Calculated properties

1. dried a-SiO2 slab with a free OH coverage of 1.4 nm⁻² and strained Si exposed at the surface, C atom (in C6H10; bonded to 3 H and C; one of 2 alike) of reacted 3-hexyne (inserted into a surface Si-O bond), surface coverage 0.69 nm⁻²: r2SCAN ΔSCF on r2SCAN+rVV10 geometries (remark: not checked against measurements; one small patch, and a learned potential made the glass; the surface is metastable, as it has a lower form; other products may be lower) core-level C 1s binding-energy shift (relative to C bonded to 3 H and C in gaseous hexyne) -0.15 eV, initial-state part of the C 1s shift (relative to C bonded to 3 H and C in gaseous hexyne) 0.68 eV, final-state (screening) part of the C 1s shift (relative to C bonded to 3 H and C in gaseous hexyne) -0.83 eV
2. bare α-Al2O3(0001), C atom (in C2H6FSi; bonded to 3 H and Si; one of 2 alike) of reacted SiMe3F (split into C2H6FSi (on Al and O) and CH3 (on Al)), coverage 0.73 per nm²: HSE06 ΔSCF on r2SCAN+rVV10 geometries (remark: not checked against measurements; other products may be lower) core-level C 1s binding-energy shift (relative to C bonded to 3 H and Si in gaseous SiMe3F) -0.61 eV